crystal  case  method  remark  harmonic wavenumber (intensity-weighted mean) [cm-1]
trimethylsilylated α-cristobalite SiO<sub>2</sub>(101) (2.4 OSiMe3/nm², 2.4 OH/nm²)  band of the bend of OH bonded to Si (mixed with the rock of CH3 bonded to Si; 2 modes per cell), 1.6 nm² supercell  PBEsol  such values missed their lab check in r2SCAN+rVV10; one of several forms of this termination; less sure, as it couples to atoms that were held  812